zirconium disilicide (space group Cmcm), diffusion of interstitial Li, with b the longest axis and c the shortest; r²SCAN; Q_Bader(Li), lowest-energy state: 0.78 e; magnetic moment of the lithium atom in the minimum-energy configuration: 0 μ_B; ground-state relaxation volume: 9.7 Å3; shortest Li-Si distance in the lowest-energy state: 2.22 Å; shortest Li-Zr distance in the lowest-energy state: 2.85 Å
NiSi2 (space group Fm-3m), interstitial Li; r²SCAN; QTAIM atomic charge q(Li): 0.84 e; atomic magnetic moment of lithium: 0 μ_B; Ω_rel: 8.3 Å3; nearest Li–Si separation: 2.42 Å; nearest Li–Ni separation: 2.68 Å